Calculated properties

* second transition state in the aqueous cleavage of the Si-O bond of Si(OH)2-O in the ring Si(OH)2O(Si(OH)2O) (a cluster model of strained SiO2) by water (helped by H3PO4), 3 further explicit waters, etchant at 1 mol/L, associative path; at this point: H transfer: ωB97M-V/SMD//B3LYP-D4 bond order (Wiberg) of the Si–O linkage to the departing fragment 0.60, central Si atomic charge (IAO) 1.88 e, IAO partial charge of the leaving oxygen atom -1.02 e
* single Ir atom adsorbed on the Cu(100) surface at a biaxial tensile strain of 3%: r²SCAN+rVV10 shortest interatomic distance to Cu at the top of the lowest hopping barrier 2.29 Å, height above the topmost atom of the clean surface at the saddle point of the lowest-barrier hop 1.52 Å, Bader charge in the transition state (TS) of the easiest hop -0.41 e, magnitude of the adatom's Hirshfeld spin moment at the transition state of the lowest-barrier hop 1.21 μB
* Si–O bond cleavage in Si(OH)2F-OSi(OH)3 (SiO2 cluster model) by OH⁻ and N(CH3)4⁺ in aqueous solution, microsolvated by 3 additional H2O, c(preassociated etchant) = 1 mol/L, associative path: ωB97M-V/C-PCM//B3LYP-D4 (remark: this method missed its lab check) relative Gibbs energy of the pre-reactive complex (25 °C, separated reactants as zero) -55.4 kJ/mol, free energy of TS1 (Si–O formation with H transfer) relative to the isolated reactants at 25 °C -20.5 kJ/mol, Gibbs free energy change for forming the intermediate adduct from the separated reactants at 25 °C -61.9 kJ/mol, ΔG(isolated reactants → transition state 2) for cleavage of the Si–O bond at 25 °C -14.0 kJ/mol, Gibbs free energy of the product complex relative to the separated reactants at 25 °C -40.2 kJ/mol
* LiIrGa2 [Fm-3m]: PBEsol + Boltzmann transport (remark: the same calculation in r2SCAN missed its lab check) phonon-limited electrical resistivity at 295 K 16.7 micro-ohm cm, phonon-limited electrical resistivity at 373 K 21.3 micro-ohm cm, phonon-limited electrical resistivity at 673 K 38.8 micro-ohm cm
* splitting of a free C2H5F molecule into neutral C2H5 and F fragments, parent molecule: fluoroethane: CCSD(T)//ωB97X-D3(BJ) (remark: not checked against measurements) ΔE_diss(0 K) 4.79 eV
* substitutional Pd on the S site in freestanding 1T-SnS2 monolayer: dielectric-dependent range-separated hybrid r²SCAN (remark: a further charge may be stable) lowest-energy charge state for a mid-gap Fermi level 0.00 e, stable charge state, max. 2 e, lowest stable charge state -1 e
* the reaction CH3NC(CH3)NCH* → CH2NC(CH3)NCH* + H* on Al/Co-terminated CoAl(110): RPBE//rev-vdW-DF2 activation barrier relative to the adsorbed reactant 1.09 eV
* bcc Mo(110) / 28.3 O atoms per nm² / bcc W(110) junction, stacking listed from the bottom, up to 0.3% strain, close-packed rows aligned: LDA + Landauer transport (remark: the same calculation in r2SCAN missed its lab check on sharp joins of pure metals; an idealized interface; its magnetic state is unsure) spin-up areal resistance 25.4 fΩ m², spin-down specific resistance 25.4 fΩ m²
* amorphous Ga-Zn oxide (Ga:Zn = 1:5), Zn atom (neighbours O at 1.97, 1.98, 2.01 and 2.02 Å; nearest metal Zn at 3.03 Å; 2.3 Å from the defect) at an O vacancy holding two H (charge +1; as two H on metals; the missing O was bonded to 2 Ga and 1 Zn; nearest metals Ga at 1.7 Å, Zn at 1.8 Å, Ga at 2.9 Å, Zn at 3.5 Å and Zn at 3.5 Å): HSE06 on r²SCAN geometries (remark: a learned potential made the glass; the isotropic part lacks core polarization; this form is never the stable one in HSE06) ⁶⁷Zn isotropic hf coupling -15.8 MHz, ⁶⁷Zn hyperfine principal value (smallest in magnitude) -13.8 MHz, ⁶⁷Zn HFC tensor principal value of intermediate magnitude -16.4 MHz, ⁶⁷Zn hyperfine coupling Azz (largest-magnitude principal value) -17.2 MHz
* 5-fold site on the GaF3(01-12) surface, reaction GaCl2* + F* + SiCl4(g) → GaCl3* + SiFCl3(g) at a top Ga atom (originally bonded to 5 F), lateral cell area of 2.01 nm²: RPBE//r²SCAN+rVV10 (remark: not checked against measurements; a state may be metastable) reaction energy for uptake of the ligand -0.61 eV
* amorphous In-Ga-Zn oxide (In:Ga:Zn = 2:1:2), In atom (with a share of the trapped electrons; neighbours O at 2.16, 2.18, 2.32 and 2.36 Å; nearest metal In at 2.90 Å; 5.51 Å from the defect) at interstitial H (charge -1; as a hydroxyl; nearest metals In at 2.6 Å, In at 2.6 Å, Zn at 2.7 Å, Zn at 2.8 Å and Zn at 3.0 Å): LAK on r²SCAN geometries (remark: such values missed their lab check, which had only other elements; a learned potential made the glass; it may ionize in a larger cell; metals trap two of the electrons, and in HSE06 such forms are almost never as stable as charge +1; includes a lasting rearrangement of the glass) indium-115 quadrupolar coupling C_Q 171 MHz, asymmetry ηQ of the quadrupole coupling tensor 0.77
* CH3NC(ads) on RhAl(110) with Al/Rh termination: r²SCAN+rVV10//rev-vdW-DF2 (remark: the same calculation in rev-vdW-DF2 missed its lab check) reaction energy to form it from the gases CH4, NH3 and H2 2.75 eV